Formula & Symmetry & System & Functional & Remark & Result \\
\hline
Zr$_2$VCo$_3$ & R$\bar{3}$m & neutral vanadium on the Zr site, 24-atom supercell & r2SCAN & - & density of states within about 0.4 eV of the Fermi level 0.897 states/eV per atom; spin polarisation near the Fermi level 4.05 %; net spin moment of the cell 2.812 μB; largest spin moment on one atom 1.900 μB \\
Ni2Cu13 & P-1 & - & HISS & - & density of states within about 0.4 eV of the Fermi level 0.246 states/eV per atom \\
VW$_4$CN$_4$ & P3m1 & neutral W on the vanadium site (W$_\text{V}$), 40-atom supercell & HSE06 & doubtful: the cells may differ in a second way, such as a distortion that only some of them made, so their differences needn't come from the stated change & density of states within about 0.4 eV of the Fermi level 0.316 states/eV per atom \\
Ba2IrCuO6 & I4/m & - & optPBE-vdW & not the ground state; doubtful: the run may have ended in a false, metastable or unconverged electronic or spin state & density of states within about 0.4 eV of the Fermi level 0.879 states/eV per atom; largest spin moment on one atom 0.001 μB \\
Pt$_4$Cu$_2$Al$_9$ & P3m1 & In replacing Al (InAl) (site 6 of 9), 1 out of 27 & r²SCAN+SOC & - & density of states within about 0.4 eV of the Fermi level 0.185 states/eV per atom \\
MnFe$_4$Co$_2$ & R3m & Zn replacing Co (ZnCo) (site 1 of 2), 25% Zn doping & PBEsol & doubtful & density of states within about 0.4 eV of the Fermi level 1.375 states/eV per atom; spin polarisation near the Fermi level -5.47 %; net spin moment of the cell 4.862 μB; largest spin moment on one atom 1.546 μB \\
Sr$_2$Pt$_3$ZnGe$_4$ & P$\bar{4}$m2 & - & HSE06 & - & density of states within about 0.4 eV of the Fermi level 0.332 states/eV per atom \\
Sn$_3$Ge$_3$Si & Cm & neutral vacancy on the Si sublattice (VSi) (next to 1 Ge, 1 Si and 2 Sn), 42-atom supercell & rev-vdW-DF2 & doubtful: a label or description may not fit the structure that was computed & density of states within about 0.4 eV of the Fermi level 0.211 states/eV per atom \\
Cu3Sn & P63/mmc & - & AM05 & - & density of states within about 0.4 eV of the Fermi level 0.256 states/eV per atom \\
Sr$_2$FeO$_3$Br & P4/nmm & - & LDA & - & density of states within about 0.4 eV of the Fermi level 0.379 states/eV per atom; largest spin moment on one atom 3.482 μB \\
LaRh$_2$Si$_2$ & Fmmm & - & PBEsol+SOC & - & density of states within about 0.4 eV of the Fermi level 0.526 states/eV per atom \\
Ti2Cu3Al3 & Pmmm & Sn substituting for Al (site 2 of 3), 1 in 12 & r2SCAN & - & density of states within about 0.4 eV of the Fermi level 0.651 states/eV per atom \\
Hf$_3$Rh$_2$Al$_3$ & P$\bar{6}$2m & neutral interstitial H (H$_\text{i}$), 24-atom supercell & optB86b-vdW & - & density of states within about 0.4 eV of the Fermi level 0.451 states/eV per atom \\
Fe2Ir3RhPt3 & Cm & - & r2SCAN & not the ground state & density of states within about 0.4 eV of the Fermi level 0.905 states/eV per atom; spin polarisation near the Fermi level -0.57 %; largest spin moment on one atom 3.426 μB \\
Sr$_7$In$_3$O$_2$ & P2/m & - & HSE06 & - & density of states within about 0.4 eV of the Fermi level 0.333 states/eV per atom \\
TiMo$_3$Se$_8$ & Pmm2 & As replacing Se (AsSe) (site 3 of 4), 1 out of 16 & rVV10 & - & density of states within about 0.4 eV of the Fermi level 0.556 states/eV per atom \\
TiCu2Al & P4mm & Hf substituting for Ti (site 2 of 3), 1 in 12 & r2SCAN & - & density of states within about 0.4 eV of the Fermi level 0.425 states/eV per atom \\
Y$_2$In$_5$Sn & Pbam & neutral In on the Sn site (InSn), 32-atom supercell & HISS & - & density of states within about 0.4 eV of the Fermi level 0.346 states/eV per atom \\
Y$_4$Rh$_3$Bi$_8$ & P$\bar{4}$m2 & - & r2SCAN & - & density of states within about 0.4 eV of the Fermi level 0.603 states/eV per atom \\
Mn2IrCo2PdGa2 & P-4m2 & - & r2SCAN & - & density of states within about 0.4 eV of the Fermi level 0.415 states/eV per atom; spin polarisation near the Fermi level 13.59 %; largest spin moment on one atom 3.568 μB \\
BaCaZn$_2$Ga$_2$ & P$\bar{3}$m1 & neutral vacancy on the Ba sublattice (VBa), 24-atom supercell & r²SCAN-L & - & density of states within about 0.4 eV of the Fermi level 0.499 states/eV per atom \\
CoFe & P$\bar{6}$m2 & Ru replacing Fe (RuFe), 1 out of 18 & PBEsol & doubtful: the cell isn't fully relaxed & density of states within about 0.4 eV of the Fermi level 1.595 states/eV per atom; spin polarisation near the Fermi level 18.10 %; net spin moment of the cell 19.05 μB; largest spin moment on one atom 1.796 μB \\
La$_3$W$_2$N$_6$ & I4/mmm & - & HSE06 & - & density of states within about 0.4 eV of the Fermi level 0.269 states/eV per atom \\
Pd$_4$GeSe$_8$ & R$\bar{3}$m & neutral vacancy on the Pd sublattice (VPd) (site 2 of 2), 26-atom supercell & HSE12 & - & density of states within about 0.4 eV of the Fermi level 0.253 states/eV per atom \\